First-principles data

At the PBEsol level, the (010) surface of Cd2SSe (Pmc21) (21.9 Å film) shows an E_vac − E_VBM of 5.70 eV.